Calculated properties

crystal  symmetry  system  method  average of the 16 shortest interatomic distances from the doping site [Å]  volume change per atom [%]
NaGa4  I4/mmm  W substituting for Na, 1 in 5  GGA-PBEsol  3.377  1.435